With ωB97M-V//r²SCAN+rVV10, we obtain for tricarbonyl(trimethylenemethane)ruthenium adsorbed on a full inhibitor layer of butylphosphonic acid (bound by BuPO3H2 + OH* → PC4H10O3* + H2O; 3.4 per nm²), less one molecule per cell, on a-SiO2 (4.1 OH/nm²) (supercell area of 1.45 nm²) (remark: not checked against measurements; one patch of a glass that a learned potential made; the slab has a lower form) a molecular adsorption energy (negative if bound) of -0.81 eV. With RPBE + defect scattering theory, we obtain for Mn on Cu's site in Cu [Fm-3m] (remark: the functionals differ widely) a residual resistivity in the dilute limit of 3.21 μΩ cm per at.%. With r²SCAN+rVV10, we obtain for benzotriazole adsorbed on bare Ir(111) (0.98 intact molecules per nm²) a deformation energy of the surface of 0.54 eV, a deformation energy of the adsorbate of 2.42 eV, an interaction energy of the deformed adsorbate and surface of -5.27 eV and a nonlocal dispersion term of the adsorption energy of -1.02 eV. With RPBE ΔSCF on r²SCAN+rVV10 geometries, we obtain for an F atom (bonded to 2 W of the surface) of adsorbed atomic F on bare W(110) surface (surface concentration Γ = 0.88 nm⁻²) (remark: its lab check passed, but had no case like this) a core-level F 1s binding energy (from the Fermi level, calibrated to one measured line) of 684.26 eV. Calculations on Si in place of one Mo atom 4.1 Å below the Si-terminated Mo3Si(110) surface with rev-vdW-DF2 yield a height of Si above the clean surface's top atoms of -4.02 Å, a displacement of Si from the lattice site of 0.11 Å, a distance from Si to the nearest Mo of 2.36 Å, a distance from Si to the nearest Si of 2.68 Å, a Bader charge of Si of 0.06 e and a largest displacement of a host atom of 0.11 Å. With ωB97X-D3(BJ), we obtain for the reactant complex of the gas-phase reaction MoH2Cp2 + B(OH)(OSiH3)2 → MoH(OB(OSiH3)2)Cp2 + H2 (singlet; second reactant: a molecular model of boron's hydroxyl; surface modeled: silica) a H-H distance (bond that the reaction forms) of 1.77 Å and a H-H Mayer bond order (bond that the reaction forms) of 0.06. With PBEsol (partly with r²SCAN force constants) + T-matrix and Boltzmann transport, we obtain for a nickel interstitial (Ni_i) in C (carbon) [#227] (with 1 × 10²⁰ cm⁻³ of charge-neutral defects) (remark: the same calculation in r2SCAN missed its lab check; from a small supercell, whose images affect the defect strongly) a lattice thermal conductivity at 300 K (with only the defect's force-constant change, as if it had no mass) of 445 W/(m K). With GGA-PBEsol, we obtain for wurtzite-type GaN with lanthanum substituted on 8.33% of the cation sites ((0001) film, biaxial strain ε = -1%, one quasi-random cation arrangement in a Ga44La4N48 cell) (remark: not checked against measurements) an electromechanical coupling kt² of 1.6 %.